Calculated properties

PbSi3CGe3 (P3m1); PBEsol; E_form: 0.33 eV atom⁻¹
YLa2O4Cl (P4/mmm); SOGGA; E_form: -3.30 eV atom⁻¹
YRu2BP (Cmcm); HSE06; E_form: -0.87 eV atom⁻¹
Zr3Ni4Ge4 (Immm); r²SCAN; E_form: -0.77 eV atom⁻¹
WNb (Cmme); vdW-DF-cx; E_form: -0.05 eV atom⁻¹
barium cobalt germanide BaCo2Ge (P63/mmc); LDA (remark: doubtful: it includes the strain energy of another functional's geometry); E_form: -0.16 eV atom⁻¹
Ni-Au-Sn compound Ni3Au3Sn2 (Pm); PBEsol; E_form: -0.08 eV atom⁻¹
barium iron niobium oxide Ba2FeNbO6 (P4/mmm), relaxed from the Cm phase; LAK (remark: doubtful: it includes the strain energy of another functional's geometry); E_form: -2.90 eV atom⁻¹
titanium telluride Ti3Te4 (C2/m); PBEsol; E_form: -0.77 eV atom⁻¹
Cs2AgSiBr5Cl (I4mm); PET-OMAD-S (machine-learned potential); E_form: -1.18 eV atom⁻¹
HfFe6Ge4Si2 (P6/mmm); r²SCAN (remark: doubtful: this method may have relaxed the cell to another structure than the given one); E_form: -0.19 eV atom⁻¹
Ni4Mn3Fe (I4/mmm); r²SCAN (remark: doubtful: it relaxed to a cell whose proportions differ from the given one's by over 8%); E_form: -0.21 eV atom⁻¹
FeCoSn4 (I422); r²SCAN (remark: doubtful); E_form: 0.13 eV atom⁻¹
Ba3Ag2Sb4 (C2/m); WC (remark: doubtful: it includes the strain energy of another functional's geometry); E_form: -0.73 eV atom⁻¹
Al2SbBi (P-4m2); r²SCAN; E_form: -0.13 eV atom⁻¹
In5PAs4 (I4/mmm); HSE06 (remark: doubtful: it includes the strain energy of another functional's geometry); E_form: -0.07 eV atom⁻¹
CaNbVO6 (P-1), P-1 order with 67% unlike pairs; r²SCAN; E_form: -3.00 eV atom⁻¹
TiMo2SiN2 (P4mm); BEEF-vdW; E_form: -0.18 eV atom⁻¹
LaScP2 (R-3m); RPA@r2SCAN; E_form: -1.60 eV atom⁻¹
ZrI2 (P-3m1); OFR2 (remark: doubtful: it includes the strain energy of another functional's geometry); E_form: -1.05 eV atom⁻¹; vs lab value: ZrI2 (phase not stated): formation enthalpy = -259 kJ/mol (298 K)
Lu3CP (Cmcm); PET-OMAD-S (machine-learned potential); E_form: -0.84 eV atom⁻¹
Hf3Zr3S2Se10 (Cm); rev-vdW-DF2; E_form: -1.42 eV atom⁻¹
C7H6IN3O4S2 (P1); SevenNet-l3i5+D3(BJ) (machine-learned potential); E_form: -0.33 eV atom⁻¹
Sr-Zn-Sn compound SrZnSn (P-6m2); HSE06; E_form: -0.53 eV atom⁻¹